Calculated properties

* electron-impact ion-pair formation from gas-phase TeH(NiPr2) giving Te(NiPr2)⁺ and H⁻: r2SCAN-D4//ωB97X-D3(BJ) (remark: not checked against measurements; a ground state's spin is unsure) minimum energy thermochemically required for the reaction at 0 K 8.69 eV
* electron-impact appearance of py⁺ from gaseous BF3(py), with neutral BF3 and 2 e⁻ as co-products, py: pyridine: CCSD(T)//ωB97X-D3(BJ) (remark: not checked against measurements) minimum energy thermochemically required for the reaction at 0 K 10.19 eV
* the gas-phase dissociative ionization e⁻ + V(O)Et3 → VEt3⁺ (rearranged) + O + 2 e⁻: ωB97M-V//ωB97X-D3(BJ) (remark: not checked against measurements) minimum energy thermochemically required for the reaction at 0 K 12.57 eV
* electron-impact fragmentation of Ru(CO)3(PH3) gas into the anion Ru(CO)2(PH3)⁻ and the cation CO⁺: CCSD(T)//ωB97X-D3(BJ) (remark: not checked against measurements; some of this molecule's thresholds have a large triples correction) minimum energy thermochemically required for the reaction at 0 K 14.49 eV
* the gas-phase dissociative ionization e⁻ + TiCl3(dmp) → TiCl2(dmp) + Cl⁺ + 2 e⁻, dmp: 3-dimethylaminopropyl: B2GP-PLYP-D3(BJ)//ωB97X-D3(BJ) (remark: not checked against measurements) minimum energy thermochemically required for the reaction at 0 K 16.65 eV
* gas-phase dissociative ionization e⁻ + Sb(OH)(OiPr)2 → Sb(OH)(OiPr) + OiPr⁺ (rearranged) + 2 e⁻: PBE0-D3(BJ)//ωB97X-D3(BJ) (remark: not checked against measurements) minimum energy thermochemically required for the reaction at 0 K 8.86 eV
* the gas-phase dissociative ionization e⁻ + GaMe3(py) → GaMe3 + pyridine⁺ + 2 e⁻, py: pyridine: B2GP-PLYP-D3(BJ)//ωB97X-D3(BJ) (remark: not checked against measurements) minimum energy thermochemically required for the reaction at 0 K 9.98 eV
* gas-phase dissociative ionization e⁻ + CoCp(NMe3) → Co(NMe3)⁺ + Cp + 2 e⁻: r2SCAN-D4//ωB97X-D3(BJ) (remark: not checked against measurements; an electronic state is unsure) minimum energy thermochemically required for the reaction at 0 K 9.41 eV
* gas-phase dissociative ionization e⁻ + AlMe3(PMe3) → AlMe2(PMe3) + CH3⁺ + 2 e⁻: CCSD(T)//ωB97X-D3(BJ) (remark: not checked against measurements) minimum energy thermochemically required for the reaction at 0 K 13.36 eV
* gas-phase dissociative electron attachment e⁻ + MoO2H(iPr-amd) → MoO2H + iPr-amd⁻, iPr-amd: N,N'-diisopropylacetamidinato: B2GP-PLYP-D3(BJ)//ωB97X-D3(BJ) (remark: not checked against measurements) minimum energy thermochemically required for the reaction at 0 K 2.98 eV
* gas-phase ion-pair formation e⁻ + Ir(NMe2) → Ir⁻ + NMe2⁺ (rearranged) + e⁻: r2SCAN-D4//ωB97X-D3(BJ) (remark: not checked against measurements) minimum energy thermochemically required for the reaction at 0 K 7.34 eV
* the gas-phase ion-pair formation e⁻ + CrCp(NH2) → Cr(NH2)⁺ + Cp⁻ + e⁻: r2SCAN-D4//ωB97X-D3(BJ) (remark: not checked against measurements) minimum energy thermochemically required for the reaction at 0 K 8.64 eV